{"compound": "Al2AsP", "space_group": "P4/mmm, #123", "method": "PBE", "V/N [A^3/atom]": 17.5}
{"compound": "AgCuGa2Se4", "space_group": "I-4", "system": "neutral Cu vacancy, 32-atom cell, from the pure elements", "method": "PBEsol", "formation energy E_f [eV]": 0.54}
{"compound": "zinc blende SiGe", "system": "(110) surface, 6.0 Å thick hydrogen-passivated film", "method": "HSE06@PBE", "ionization energy [eV]": 5.10}
{"compound": "zirconium silicate", "system": "(110) film, roughly 9 Å in thickness, outermost O sites occupied by Se", "method": "PBEsol", "avg. NN distance r_NN [angstrom]": 1.824, "thickness between the outermost atoms [angstrom]": 10.48, "nearest-neighbor distance between a substituted site and the rest of the film [angstrom]": 2.237}
{"compound": "Sn2Si3C2Ge3", "space_group": "Cm, #8", "system": "(010) surface, 3.8 Å thick film", "method": "PBE", "avg. NN distance r_NN [angstrom]": 2.046, "z_max − z_min of the slab's atomic positions [angstrom]": 4.355, "minimum nearest-neighbour distance [angstrom]": 1.789}
{"compound": "Pb3S2Se", "space_group": "P-3m1, #164", "method": "PBE", "theoretical E_g^dir [eV]": 0.580}
{"compound": "ZnMg2O3", "space_group": "P-3m1, #164", "system": "(10-10) surface, 10.4 Å thick film", "method": "PBE+D3(BJ)", "ionization energy [eV]": 3.90}
{"compound": "zinc blende aluminum arsenide", "space_group": "F-43m, #216", "system": "(110) surface, 10.1 Å thick film", "method": "PBE+D3", "ionization energy [eV]": 5.39, "experimental value": "AlAs (F-43m): ionisation energy = 6 eV"}
{"compound": "zinc germanium nitride", "space_group": "P3m1, #156", "system": "(11-20) surface, 9.6 Å thick film", "method": "revPBE", "remark": "doubtful: it includes the strain energy of another functional's geometry", "specific surface energy [J/m²]": 0.84}
{"compound": "NbSeBr", "space_group": "F-43m", "system": "(001) surface, 15.5 Å film", "method": "PBE", "electron work function [eV]": 4.43}
{"compound": "β-tin silicon", "space_group": "I41/amd, #141", "system": "(001) surface, 10.5 Å thick film", "method": "r2SCAN", "remark": "doubtful: it includes the strain energy of another functional's geometry", "specific surface energy [J/m²]": 0.72, "experimental value": "Si (Fd-3m): surface energy = 1.23 J/m² ({111} implied)"}
{"compound": "HfSSe", "system": "sheet", "method": "PBE", "electron affinity (EA) [eV]": 4.94}